Simulation summary

Sr4TiMo3O12 (P4/mmm) (wavelength: 633, thickness: 10) was studied in r2SCAN, for the best-conducting or the mean polarisation, where its energy ħω_pl of the lowest plasma resonance (highest-conductivity or mean polarisation) equals 0.65 eV and its photon energy at which the interband ε_2 reaches 1 for the best-conducting or the mean polarization equals 0.92 eV.